First-principles data

* α-dinickel diphosphate: r2SCAN+U shifted to the HSE06 gap direct-transition absorption onset at α = 1 × 10⁴ cm⁻¹ 5.22 eV, theoretical optical absorption onset relative to E_g 0.25 eV, direct-transition absorption onset at α = 10 × 10⁴ cm⁻¹ 5.91 eV, direct absorption coefficient at 589 nm 0.00 per μm, ideal solar cell efficiency for a 0.5 μm thick absorber with direct absorption only 0.0 %